Calculated properties

vdW-DF-cx predicts that germanium replacing phosphorus (site 4 of 5) in Al<sub>2</sub>In<sub>4</sub>NP<sub>5</sub> [Pm, monoclinic] (1 in every 10 substituted) (remark: doubtful: it includes the strain energy of another functional's geometry) has a substitutional energy of 1.42 eV.
sX-LDA gives InMg<sub>2</sub>SbN<sub>4</sub> [Pmn2<sub>1</sub>, orthorhombic] a theoretical maximum bandgap in the neighbourhood of the Fermi energy of 1.825 eV and a theoretical energy separation between the highest filled and lowest empty states of 1.825 eV.
SG4 predicts that neutral interstitial silver in SnGaAg<sub>14</sub> [Amm2, orthorhombic] (32-atom simulation cell, with respect to the elemental phases) (remark: doubtful: it includes the strain energy of another functional's geometry) has an energy of formation of 1.49 eV.
HSE06 hybrid DFT predicts that hydrogen replacing oxygen (site 3 of 4) in CuAg<sub>2</sub>AsO<sub>4</sub> [P1, triclinic] (1 in every 16 substituted) (remark: doubtful: it includes the strain energy of another functional's geometry) has a substitutional energy of 1.76 eV.
r2SCAN meta-GGA predicts that platinum replacing gold in Ga<sub>3</sub>AuSc<sub>4</sub> [P4/mmm, tetragonal] (1 in every 4 substituted) has a substitutional energy of -0.97 eV.
r2SCAN meta-GGA predicts that a (001)-oriented Pt<sub>5</sub>P<sub>2</sub> surface [C2/c, monoclinic] (3.7 Å slab) has a mean nearest-neighbour distance of 2.189 angstrom, a film thickness t from the outermost nuclear positions of 3.135 angstrom and a shortest interatomic distance of 2.169 angstrom.
N12 predicts that a neutral vacant oxygen site (next to 2 Ga and 1 W) in WMnGa<sub>2</sub>O<sub>8</sub> [Cmmm, orthorhombic] (24-atom host supercell) has a total spin moment m<sub>s</sub> of the cell of 6 μB and a maximum spin magnetic moment on a single atom of 2.800 μB.
DFT (PBEsol) gives a (100)-oriented FeMnCaSi<sub>2</sub> surface [I-4m2, tetragonal] (3.8 Å slab) a surface energy per unit area of 1.79 J m-2.
DFT (PBEsol) gives a neutral Pt-on-Cu antisite (next to 2 Au, 6 Cu and 4 Pt) in Pt2AuCu5 [I4/mmm] (32-atom cell) a near-Fermi-level density of states (DOS, window half-width ≈ 0.4 eV) of 0.474 states/eV per atom.
PET-OMat-S (machine-learned potential) gives a (100)-oriented Rh<sub>2</sub>KAs<sub>2</sub> surface [I4/mmm, tetragonal] (7.9 Å slab) a surface energy per unit area of 0.80 J m-2.
DFT-LDA gives tungsten replacing niobium (14-fold site) in VNb<sub>8</sub> [I4/mmm, tetragonal] (doped with 12.5% tungsten) a near-Fermi-level density of states (DOS, window half-width ≈ 0.4 eV) of 1.294 states/eV per atom.
DFT (PBEsol) predicts that copper replacing silicon in pyrochlore-type In<sub>2</sub>Si<sub>2</sub>O<sub>7</sub> (1 in every 8 substituted) has a total spin moment m<sub>s</sub> of the cell of 1 μB and a maximum spin magnetic moment on a single atom of 0.471 μB.